Simulation summary

| formula | symmetry | system | theory | remark | result |
|---|---|---|---|---|---|
| ZrSn2S6 | P-31m | sheet, 2 layers | HISS+SOC | - | theoretical direct gap Eg,dir 2.283 eV |
| CsKAgSb | Ama2 | (110) surface, 5.1 Å film | r²SCAN+D3(BJ) | - | electron affinity (EA) 1.86 eV |
| Rh5AgIn4 | P4/mmm | (110) surface, 9.0 Å film | HSE06 hybrid DFT | - | theoretical energy band gap 0.00 eV |
| CaYAgS3 | P21/m | (010) surface, 7.8 Å film | HSEsol | - | theoretical direct gap Eg,dir 2.888 eV |
| (001) rocksalt PuSb surface | - | t_film = 12.3 Å | r2SCAN meta-GGA | doubtful: the cell isn't fully relaxed | magnetization M 2.51 Bohr magnetons per atom |
| Ti₅Al₂C₃ MAX phase | - | Pd atom occupying an Al lattice site (Pd_{Al}), 1 out of 8 | DFT (PBEsol) | - | electronic density of states near the Fermi level (within about 0.4 eV) 0.438 states/eV per atom |
| MgAg2Cu | - | (110) film, about 11 Å thick, with Li for the outermost Ag | DFT (PBEsol) | - | mean nearest-neighbour distance 2.670 Å; height difference Δz between the highest and lowest atoms 9.636 Å; distance from a substituted site to the nearest host atom in the film 2.715 Å |
| La3YO6 | R-3 | Ca substituting for La, 1 in 12 | DFT (PBEsol) | - | total magnetic moment per cell 0.998 μB; maximum local spin moment 0.086 μB |
| ordered In₀.₇₅Al₀.₂₅N | Pm, #6 | neutral In vacancy (V_{In}) (site 6 of 6), supercell size: 32 atoms, reference: pure elements | r²SCAN+D3(BJ) | - | E_f 6.38 eV |
| Mg₃Au₁₂In | P4/mmm, #123 | - | BLYP | - | electronic density of states near the Fermi level (within about 0.4 eV) 0.309 states/eV per atom |
| Fe2HfF8 | I-42m | - | HSE06 hybrid DFT | - | lattice constant a 4.978 Å; c lattice constant 10.60 Å; crystallographic density Dx 5.590 g/cm^3; mean nearest-neighbour distance 2.039 Å; shortest interatomic distance 2.005 Å |
| BeSnSb₂ | - | (110)-cut slab, roughly 11 angstroms thick, using the ordered phase's crystallographic axes, outermost antimony atoms replaced by arsenic | optB86b-vdW | - | E_vac − E_VBM 4.81 eV |